We ran r²SCAN with a full core hole on an O atom (neighbours Zn at 1.91 Å (which has 4 O), Zn at 1.97 Å (4 O), In at 2.11 Å (6 O)) in low-density a-InGaZnO4 model with ρ = 5.24 g·cm⁻³ (defect-free, melt-quenched sample 3, broadened by 1 eV, energy scale aligned to the experimental peak of ZnO) (remark: such values missed their lab check; a learned potential made the glass) and found that its onset of the O K-edge absorption (where the cross-section reaches 0.25 Mb) is 531.57 eV, its centroid of the O K-edge absorption (over 528 to 548 eV) is 538.40 eV, its peak energy of the O K-edge absorption (1st of 2 peaks) is 533.4 eV and its peak energy of the O K-edge absorption (2nd of 2 peaks) is 538.2 eV.